amorphous InGaZnO₄ with a low mass density of 4.75 g cm⁻³, Zn atom (bonded to 4 O; 3.52 Å from the defect) at an O vacancy holding one H (charge -1; as H on metal; the missing O was bonded to 1 In and 3 Zn; nearest metals Zn at 1.7 Å, In at 2.0 Å, Zn at 2.3 Å, Zn at 3.1 Å and Zn at 3.2 Å); HSE06 on r2SCAN geometries (remark: such values missed their lab check; a learned potential made the glass; it may ionize in a larger cell; metals trap two of the electrons, and in HSE06 such forms are almost never as stable as charge +1); ⁶⁷Zn quadrupole coupling constant (C_Q) 39.1 MHz